r2SCAN+rVV10 run on ZrTi2Ge in P42/n, (120) surface finished: electron work function = 3.56 eV
r2SCAN meta-GGA run on L12 ZrPt3(211) surface in Pm-3m, no. 221 finished: electron work function = 4.74 eV
DFT (PBEsol) run on SrCu4Sn2(100) surface in I4/mcm, no. 140 finished: electron work function = 3.05 eV
r2SCAN+rVV10 run on AlB2-type YB2(10-11) surface finished: electron work function = 3.30 eV
r2SCAN meta-GGA run on Y2Co15Ga2(01-12) surface in R-3m, no. 166 finished: electron work function = 3.92 eV
r2SCAN meta-GGA run on FeNi4(001) surface in I4/m, no. 87 finished: electron work function = 4.77 eV; vs experiment: FeNi4 (Fm-3m): work function = 5 eV
r2SCAN meta-GGA run on Sc2ZrCo(110) surface in Pnma, no. 62, non-spin-polarized finished: electron work function = 3.66 eV
r2SCAN meta-GGA run on Mo2BeB(010) surface in Amm2, no. 38 finished: electron work function = 4.09 eV
r2SCAN+rVV10 run on Zr2Se(10-12) surface in P6_3/mmc, no. 194 finished: electron work function = 3.62 eV
r2SCAN meta-GGA run on Y5Sn4(001) surface in Pnma, no. 62 finished: electron work function = 3.80 eV
r2SCAN meta-GGA run on Hf6CN2(311) surface in P-31m, no. 162 finished: electron work function = 3.67 eV
r2SCAN meta-GGA run on Y5Ir3(102) surface in P4/ncc, no. 130 finished: electron work function = 3.23 eV